{"compound": "amorphous HfO2 with 6.7×10¹⁴ OH/cm²", "system": "reaction Mo(CO)6 → Mo(CO)5* + CO, in-plane cell area 1.19 nm²", "method": "rev-vdW-DF2//r2SCAN+rVV10", "remark": "r2SCAN+rVV10 missed its lab check on barriers; one patch of a glass that a learned potential made", "activation barrier (from the adsorbed state) [eV]": 1.13, "transition-state energy (relative to the separated reactants) [eV]": 0.56}
{"compound": "CH3CH2CH adsorbed on Al/Sc-terminated Al3Sc(111)", "method": "optB88-vdW//rev-vdW-DF2", "remark": "the same calculation in rev-vdW-DF2 missed its lab check", "formation energy (against CH4(g) and H2(g)) [eV]": 1.51}
{"compound": "the reaction star-C4* → CCC* + C* on Mo(110)", "system": "star-C4: three bare carbon atoms around a fourth", "method": "RPBE//rev-vdW-DF2", "activation barrier from the adsorbed reactant [eV]": 0.30}
{"compound": "(101) surface of α-cristobalite SiO2 with a single-silanol density of 4.9 nm⁻²", "system": "Cl atom (in Cl2H2MoO2; bonded to Mo; accepting 2 H bonds from O) of the adsorbed product of the step O-MoCl3(OH)* + H2O → O-MoCl2(OH)2* + HCl (earlier: MoCl5 binds at O-H and loses Cl as HCl, then H2O replaces the grafted group's Cl with OH, releasing HCl), adsorption density 0.61 nm⁻²", "method": "HSE06 ΔSCF on r2SCAN+rVV10 geometries", "remark": "its lab check passed, but had no case like this; the product may have lower forms", "core-level Cl 2p3/2 binding energy (from the vacuum level of the adsorbate-free surface, calibrated to one measured line) [eV]": 204.67}